Calculated properties

V4AlSiC2 (P-6m2) by DFT-r2SCAN => bulk modulus 199 GPa
Al5Sb3Te3 (Pmm2) by r²SCANh => calculated least direct gap 1.73 eV, calculated band gap with spin-orbit coupling 1.60 eV, density 4.31 g/cm³, energy above competing phases 11 meV/atom
LiSO3F (C2/m) by r²SCAN+rVV10 => energy of formation -1.96 eV per atom
YAuGa (Pnma) by DFT-r2SCAN => density 9.58 g/cm³, energy above competing phases 11 meV/atom, cohesive energy 4.37 eV/atom, states at Fermi level 0.39 per eV per atom